Simulation summary

Task: estimate the PBEsol result for Be8SeO7 (P3m1).
Answer: polycrystalline longitudinal elastic wave velocity vl 9.843 km/s, transverse acoustic velocity vT in polycrystalline form 5.778 km/s and Debye temperature derived from elastic moduli 954.0 K

Q: What does PET-OMat-S (machine-learned potential) give for BeZn3S4 (P-43m)?
A: The polycrystalline longitudinal elastic wave velocity vl is 5.841 km/s, the transverse acoustic velocity vT in polycrystalline form is 3.258 km/s and the Debye temperature derived from elastic moduli is 407.3 K.

Q: What does SevenNet-0 (machine-learned potential) give for LiYPdSn (F-43m)?
A: The polycrystalline longitudinal elastic wave velocity vl is 4.082 km/s, the transverse acoustic velocity vT in polycrystalline form is 1.826 km/s and the Debye temperature derived from elastic moduli is 229.5 K.

Q: What does PBEsol give for BaAgInGa2 (Imm2)?
A: The polycrystalline longitudinal elastic wave velocity vl is 3.579 km/s, the transverse acoustic velocity vT in polycrystalline form is 1.946 km/s and the Debye temperature derived from elastic moduli is 224.7 K.